Calculated properties

[DFT (r2SCAN)] W3Pd2 (I4/mmm), +1% biaxial strain in the (110) plane: strain perpendicular to the (110) plane = -1.609 %
[DFT-PBEsol] Cu2 Se3 Si1 (Cm) (remark: doubtful: it relaxed to a cell whose proportions differ from the given one's by over 8%): average volume per atom = 20 Å³ per atom
[DFT-PBEsol] V3Mn3Sb2 (R32): density of states N(E) averaged over approximately E_F ± 0.2 eV = 1.001 states/eV per atom
[rVV10] SnPAs2 (R3m): heat of formation = 0.2 eV per atom
[DFT (r2SCAN)] Co4 Ni3 Pd2 Pt1 (P4mm), at 5 GPa: average volume per atom = 12 Å³ per atom
[hybrid DFT (HSE06)] N1 Nb1 Ni1 O1 (P4/nmm) (remark: without LO-TO splitting): top zone-centre optical mode = 739 cm⁻¹
[DFT (r2SCAN)] cubic zirconium dioxide (Fm3̄m): B_0 = 258 GPa [experimental value: ZrO2 (cubic, Fm-3m): bulk modulus 239 GPa (film, nanostructure, nanocrystalline, 5-10 nm grains, stabilizer-free, derived from indentation, nanoindentation)]
[r2SCAN+D3(BJ)] CuBiO2 (P21/m): B_0 = 57 GPa
[PET-MAD-S 1.6 (machine-learned potential)] Cd1 F6 K2 Zn1 (Fm3̄m): polycrystalline longitudinal sound velocity = 5.202 km s⁻¹, polycrystalline shear wave velocity = 2.629 km s⁻¹, Θ_D (elastic) = 356.7 K
[DFT (r2SCAN)] Ga2BiSbO8 (Immm), on the lattice of In2BiSbO8: mean distance to the closest neighbouring atom = 2.064 Å, ⟨d_NN⟩ (Ga site, 6-fold coordination) = 2.095 Å
[rev-vdW-DF2] C1 O1 Se1 (R3m), at 2 GPa: calculated direct gap E_g,dir = 3.573 eV
[HISS] Hf2 Ru1 Sn2 Zr4 (Amm2): average volume per atom = 21 Å³ per atom
[SOGGA] C1 Co3 Ga1 (Pm3̄m): polycrystalline longitudinal sound velocity = 7.028 km s⁻¹, polycrystalline shear wave velocity = 3.758 km s⁻¹, Θ_D (elastic) = 581.2 K
[DFT-PBEsol] Fe1 In2 (Fddd) (remark: not the ground state): average volume per atom = 18 Å³ per atom
[DFT-PBEsol] Cr2 Ge1 Mo1 (Ama2): density of states N(E) averaged over approximately E_F ± 0.2 eV = 0.709 states/eV per atom
[DFT-PBEsol] Cs2 Ni1 O6 Te1 (P3̄m1) (remark: without LO-TO splitting): top zone-centre optical mode = 693 cm⁻¹